| Crystal | Symmetry | Method | Result |
|---|---|---|---|
| LaZnAl<sub>11</sub>O<sub>19</sub> | P6<sub>3</sub>mc, No. 186 | DFT (r2SCAN) | La 5d orbital occupancy per atom 1.1; La 5d-band center vs. VBM (occupied states) -2.40 eV; La 4f orbital occupancy per atom 0.2; La 4f-band center vs. VBM (occupied states) -1.46 eV; Zn 3d orbital occupancy per atom 9.9; Zn 3d-band center vs. VBM (occupied states) -3.71 eV |
| Sc<sub>2</sub>Zn<sub>3</sub>Ge | Pmm2, No. 25 | DFT (r2SCAN) | Sc 3d orbital occupancy per atom 2.2; DOS-weighted average of E − E<sub>F</sub> over occupied Sc 3d states -1.80 eV; Zn 3d orbital occupancy per atom 9.9; DOS-weighted average of E − E<sub>F</sub> over occupied Zn 3d states -7.55 eV; Ge 4s orbital occupancy per atom 1.5; DOS-weighted average of E − E<sub>F</sub> over occupied Ge 4s states -9.23 eV |
| BaSr<sub>6</sub>Ca | Pm-3, No. 200 | DFT (r2SCAN) | Ba 5p orbital occupancy per atom 6.0; DOS-weighted average of E − E<sub>F</sub> over occupied Ba 5p states -14.66 eV |
| PtCuSi | Pnma | DFT (r2SCAN) | Pt 5d orbital occupancy per atom 9.0; DOS-weighted average of E − E<sub>F</sub> over occupied Pt 5d states -4.78 eV; Cu 3d orbital occupancy per atom 9.7; DOS-weighted average of E − E<sub>F</sub> over occupied Cu 3d states -3.00 eV; Si 3p orbital occupancy per atom 3.0; DOS-weighted average of E − E<sub>F</sub> over occupied Si 3p states -4.76 eV |
| La3Mn2Sn7 | Cmmm | DFT (r2SCAN) | La 5d orbital occupancy per atom 2.2; DOS-weighted average of E − E<sub>F</sub> over occupied La 5d states -2.37 eV; La 4f orbital occupancy per atom 0.2; DOS-weighted average of E − E<sub>F</sub> over occupied La 4f states -1.30 eV; Mn 3d orbital occupancy per atom 5.7; DOS-weighted average of E − E<sub>F</sub> over occupied Mn 3d states -2.97 eV |
| PdTeSe | P3m1, No. 156 | r2SCAN+rVV10 | Se 4p orbital occupancy per atom 4.4; DOS-weighted average of E − E<sub>F</sub> over occupied Se 4p states -3.51 eV |
| CuCr<sub>3</sub>(PO<sub>4</sub>)<sub>4</sub> | Pm, No. 6 | r2SCAN+U | Cu 3d orbital occupancy per atom 9.1; Cu 3d-band center vs. VBM (occupied states) -3.48 eV; Cr 3d orbital occupancy per atom 4.0; Cr 3d-band center vs. VBM (occupied states) -2.71 eV; P 3p orbital occupancy per atom 1.0; P 3p-band center vs. VBM (occupied states) -5.85 eV |
| NpAm<sub>6</sub>O<sub>12</sub> | R-3, No. 148 | r2SCAN+U | Am 5f orbital occupancy per atom 6.2; DOS-weighted average of E − E<sub>F</sub> over occupied Am 5f states -1.02 eV; O 2p orbital occupancy per atom 4.7; DOS-weighted average of E − E<sub>F</sub> over occupied O 2p states -4.07 eV |
| Ba<sub>8</sub>As<sub>5</sub>Br | I-4, No. 82 | r2SCAN+rVV10 | Ba 5p orbital occupancy per atom 6.0; Ba 5p-band center vs. VBM (occupied states) -13.22 eV; As 4s orbital occupancy per atom 1.8; As 4s-band center vs. VBM (occupied states) -8.76 eV; As 4p orbital occupancy per atom 5.0; As 4p-band center vs. VBM (occupied states) -0.83 eV |
| Ca<sub>2</sub>Ag<sub>12</sub>Al<sub>5</sub> | R-3m, No. 166 | DFT (r2SCAN) | Ag 4d orbital occupancy per atom 9.8; DOS-weighted average of E − E<sub>F</sub> over occupied Ag 4d states -5.24 eV; Al 3p orbital occupancy per atom 2.7; DOS-weighted average of E − E<sub>F</sub> over occupied Al 3p states -3.44 eV |
| Zr2ON2 | P1 | DFT (r2SCAN) | Zr 4d orbital occupancy per atom 1.9; Zr 4d-band center vs. VBM (occupied states) -3.20 eV; O 2p orbital occupancy per atom 4.9; O 2p-band center vs. VBM (occupied states) -3.97 eV; N 2p orbital occupancy per atom 4.2; N 2p-band center vs. VBM (occupied states) -2.10 eV |
| TlAgPSe<sub>3</sub> | P2<sub>1</sub>/c, No. 14 | r2SCAN+rVV10 | Tl 6s orbital occupancy per atom 1.9; Tl 6s-band center vs. VBM (occupied states) -4.57 eV; Tl 6p orbital occupancy per atom 1.0; Ag 4d orbital occupancy per atom 9.8; Ag 4d-band center vs. VBM (occupied states) -3.49 eV; P 3p orbital occupancy per atom 3.0 |
| Y4BiSbSe2 | P2/m | r2SCAN+rVV10 | Y 4d orbital occupancy per atom 2.1; Bi 6s orbital occupancy per atom 1.6; DOS-weighted average of E − E<sub>F</sub> over occupied Bi 6s states -11.48 eV; Bi 6p orbital occupancy per atom 3.8; DOS-weighted average of E − E<sub>F</sub> over occupied Bi 6p states -2.80 eV; Sb 5s orbital occupancy per atom 1.5 |
| ZrTi<sub>2</sub>In | P4/mmm, No. 123 | DFT (r2SCAN) | Zr 4d orbital occupancy per atom 3.3; DOS-weighted average of E − E<sub>F</sub> over occupied Zr 4d states -1.60 eV; Ti 3d orbital occupancy per atom 2.8; DOS-weighted average of E − E<sub>F</sub> over occupied Ti 3d states -1.37 eV; In 5s orbital occupancy per atom 1.2; DOS-weighted average of E − E<sub>F</sub> over occupied In 5s states -6.39 eV |
| FeSnOS | P4/nmm, No. 129 | DFT (r2SCAN) | Fe 3d orbital occupancy per atom 6.2; DOS-weighted average of E − E<sub>F</sub> over occupied Fe 3d states -4.05 eV; Sn 5s orbital occupancy per atom 1.8; DOS-weighted average of E − E<sub>F</sub> over occupied Sn 5s states -6.51 eV; Sn 5p orbital occupancy per atom 1.5; DOS-weighted average of E − E<sub>F</sub> over occupied Sn 5p states -4.14 eV |
| Ba<sub>2</sub>SrAl<sub>2</sub>Si<sub>2</sub> | Immm, No. 71 | DFT (r2SCAN) | Ba 5p orbital occupancy per atom 6.0; DOS-weighted average of E − E<sub>F</sub> over occupied Ba 5p states -14.16 eV; Al 3p orbital occupancy per atom 2.6; DOS-weighted average of E − E<sub>F</sub> over occupied Al 3p states -2.66 eV; Si 3p orbital occupancy per atom 3.8; DOS-weighted average of E − E<sub>F</sub> over occupied Si 3p states -1.98 eV |
| NbNiSi<sub>2</sub> | P4/nmm, No. 129 | DFT (r2SCAN) | Nb 4d orbital occupancy per atom 4.6; DOS-weighted average of E − E<sub>F</sub> over occupied Nb 4d states -2.79 eV; Ni 3d orbital occupancy per atom 8.8; DOS-weighted average of E − E<sub>F</sub> over occupied Ni 3d states -2.57 eV; Si 3p orbital occupancy per atom 2.8; DOS-weighted average of E − E<sub>F</sub> over occupied Si 3p states -4.01 eV |
| C<sub>32</sub>H<sub>30</sub>Fe<sub>2</sub>N<sub>4</sub>O<sub>2</sub> | P-1, No. 2 | r2SCAN+rVV10 | C 2p orbital occupancy per atom 2.8; C 2p-band center vs. VBM (occupied states) -5.50 eV; O 2p orbital occupancy per atom 4.6; O 2p-band center vs. VBM (occupied states) -4.30 eV |
| FrRuF<sub>6</sub> | R-3m, No. 166 | DFT (r2SCAN) | Ru 4d orbital occupancy per atom 5.2; Ru 4d-band center vs. VBM (occupied states) -4.08 eV; F 2p orbital occupancy per atom 5.5; F 2p-band center vs. VBM (occupied states) -2.77 eV |
| Ag<sub>7</sub>PbF<sub>12</sub> | Cm, No. 8 | DFT (r2SCAN) | F 2p orbital occupancy per atom 5.7; DOS-weighted average of E − E<sub>F</sub> over occupied F 2p states -4.08 eV |
| SrMg<sub>2</sub>Ag<sub>4</sub> | I4/mmm, No. 139 | DFT (r2SCAN) | Ag 4d orbital occupancy per atom 9.9; DOS-weighted average of E − E<sub>F</sub> over occupied Ag 4d states -5.07 eV |
| W<sub>2</sub>O<sub>3</sub>(PO<sub>4</sub>)<sub>2</sub> | Pnma, No. 62 | DFT (r2SCAN) | W 5d orbital occupancy per atom 3.1; W 5d-band center vs. VBM (occupied states) -4.14 eV; P 3p orbital occupancy per atom 1.0; P 3p-band center vs. VBM (occupied states) -5.27 eV; O 2p orbital occupancy per atom 4.9; O 2p-band center vs. VBM (occupied states) -2.71 eV |
| Ba<sub>2</sub>CuAu<sub>4</sub>Ga<sub>3</sub> | P-4m2, No. 115 | DFT (r2SCAN) | Ga 4s orbital occupancy per atom 1.5; DOS-weighted average of E − E<sub>F</sub> over occupied Ga 4s states -6.19 eV; Ga 4p orbital occupancy per atom 2.5; DOS-weighted average of E − E<sub>F</sub> over occupied Ga 4p states -2.89 eV |
| C<sub>15</sub>H<sub>14</sub>N<sub>2</sub>O | P2<sub>1</sub>, No. 4 | r2SCAN+rVV10 | C 2p orbital occupancy per atom 2.7; C 2p-band center vs. VBM (occupied states) -5.55 eV; H 1s orbital occupancy per atom 0.6; H 1s-band center vs. VBM (occupied states) -6.39 eV; O 2p orbital occupancy per atom 4.6; O 2p-band center vs. VBM (occupied states) -4.36 eV |
| NiAgIn | Cmcm | DFT (r2SCAN) | In 5p orbital occupancy per atom 2.5; DOS-weighted average of E − E<sub>F</sub> over occupied In 5p states -3.70 eV |
| La<sub>3</sub>AlSn<sub>3</sub> | C2/m, No. 12 | DFT (r2SCAN) | La 5d orbital occupancy per atom 2.2; DOS-weighted average of E − E<sub>F</sub> over occupied La 5d states -1.74 eV; La 4f orbital occupancy per atom 0.1; DOS-weighted average of E − E<sub>F</sub> over occupied La 4f states -1.44 eV; Al 3p orbital occupancy per atom 2.0; DOS-weighted average of E − E<sub>F</sub> over occupied Al 3p states -3.20 eV |
| Sr2Ir3AgGa4 | P-4m2 | DFT (r2SCAN) | Ga 4p orbital occupancy per atom 2.3; DOS-weighted average of E − E<sub>F</sub> over occupied Ga 4p states -3.25 eV |
| Zr<sub>3</sub>PN | Cmcm, No. 63 | DFT (r2SCAN) | Zr 4d orbital occupancy per atom 2.9; DOS-weighted average of E − E<sub>F</sub> over occupied Zr 4d states -2.68 eV; P 3p orbital occupancy per atom 3.7; DOS-weighted average of E − E<sub>F</sub> over occupied P 3p states -4.29 eV; N 2p orbital occupancy per atom 4.1; DOS-weighted average of E − E<sub>F</sub> over occupied N 2p states -4.94 eV |
| La<sub>2</sub>FeN<sub>3</sub> | Immm, No. 71 | DFT (r2SCAN) | La 5d orbital occupancy per atom 1.5; La 5d-band center vs. VBM (occupied states) -2.15 eV; La 4f orbital occupancy per atom 0.2; La 4f-band center vs. VBM (occupied states) -1.41 eV; Fe 3d orbital occupancy per atom 6.2; Fe 3d-band center vs. VBM (occupied states) -2.99 eV |
| GdH3 | P63/mmc | DFT (r2SCAN) | Gd 5d orbital occupancy per atom 1.9; Gd 5d-band center vs. VBM (occupied states) -3.51 eV; Gd 4f orbital occupancy per atom 7.1; Gd 4f-band center vs. VBM (occupied states) -4.76 eV; H 1s orbital occupancy per atom 1.2; H 1s-band center vs. VBM (occupied states) -3.74 eV |
| BiHfSe | P3m1 | r2SCAN+rVV10 | Bi 6s orbital occupancy per atom 1.9; DOS-weighted average of E − E<sub>F</sub> over occupied Bi 6s states -10.61 eV; Bi 6p orbital occupancy per atom 3.2; DOS-weighted average of E − E<sub>F</sub> over occupied Bi 6p states -2.34 eV; Hf 5d orbital occupancy per atom 2.9; Se 4p orbital occupancy per atom 4.4 |
| Ga<sub>2</sub>Al<sub>2</sub>Sn | I4/mmm, No. 139 | DFT (r2SCAN) | Ga 4s orbital occupancy per atom 1.1; DOS-weighted average of E − E<sub>F</sub> over occupied Ga 4s states -6.79 eV; Ga 4p orbital occupancy per atom 2.3; DOS-weighted average of E − E<sub>F</sub> over occupied Ga 4p states -3.83 eV; Al 3p orbital occupancy per atom 1.9; DOS-weighted average of E − E<sub>F</sub> over occupied Al 3p states -4.46 eV |